Computed values

| formula | case | method | nearest-neighbour Ru–W spacing (minimum) [Å] | Q_Bader of solute Ru [e] | change in grain boundary normal expansion with respect to the clean boundary [Å] |
|---|---|---|---|---|---|
| Ru at the Σ5 (210)[001] symmetric tilt grain boundary in bcc W | substituting for W, 1.11 solute atoms per nm² | r2SCAN meta-GGA | 2.51 | -0.89 | -0.02 |